Calculations on Si on Hf's site in HfZrO4 (Pc) (net spin 1 μB at charge +1 and 0 μB at charge 0) with DD-r²SCAN (remark: it has rearranged away from the named sites; the host also self-traps holes; from an extrapolated curve; such barriers missed their lab check, and real ones can be far lower) yield a classical capture barrier from the configuration-coordinate curves (hole capture at charge 0) of 0.00 eV and a Marcus capture barrier (hole capture at charge 0) of 0.00 eV.